| Formula | Symmetry | Case | Method | Remark | Calculated E_g [eV] | experiment |
|---|---|---|---|---|---|---|
| Zr2SSe3 | P1 | - | evGW0@PBEsol | - | 1.2 | - |
| rhombohedral ordered In0.5Ga0.5As | R-3m, No. 166 | - | HISS | doubtful | 0.5 | In0.5Ga0.5As (alloy, F-43m): band gap = 0.75 eV |
| LaSrMg4 | F-43m | - | HSE | - | 0.0 | - |
| tetragonal KNa2VO4 | I-42m, No. 121 | pressure: 2.5 GPa | DD-PBE0 | - | 7.6 | - |
| monoclinic BiGaO3 | Cm, No. 8 | biaxial ε_∥ = -1%, (001) plane | HSE | - | 3.4 | - |
| monoclinic ordered Sn0.125Si0.875 | Cm, No. 8 | biaxial ε_∥ = -0.8%, (001) plane | B3PW91 | - | 1.2 | - |
| triclinic IBr3 | P-1, No. 2 | - | DD-RSH-CAM | - | 2.9 | - |
| rhombohedral Al2NP | R3m, No. 160 | - | HSE | - | 0.3 | - |